{"formula": "TaSi2", "sg": "P6222", "case": "N trapped at a vacancy of Ta, N next to 4 Si", "xc": "r2SCAN", "N vibrational energy ħω (lowest of three modes, frozen host lattice) [meV]": 53, "intermediate ħω of the three localized N modes in a rigid host lattice [meV]": 64, "highest N vibrational frequency ħω in the rigid-lattice approximation [meV]": 71}
{"formula": "hexagonal Ti5Si3 (pentatitanium trisilicide)", "sg": "P63/mcm", "case": "V_Si–N complex, nitrogen with 4 Ti in its first coordination shell", "xc": "r2SCAN", "N vibrational energy ħω (lowest of three modes, frozen host lattice) [meV]": 22, "intermediate ħω of the three localized N modes in a rigid host lattice [meV]": 38, "highest N vibrational frequency ħω in the rigid-lattice approximation [meV]": 49}